DFT results

| Compound | System | Theory | Remark | ε(0/-1) − E_VBM, ZnO [eV] |
|---|---|---|---|---|
| interstitial H near the interface of amorphous Al2O3 on ZnO(11-20) | 2.3 Å from interface 1 on the ZnO side, binds 1 O when charged +1 and 2 Zn when charged -1 | r²SCAN | one site in one model; a metastable level in HSE06; the same calculation in HSE06 missed its lab check | 0.70 |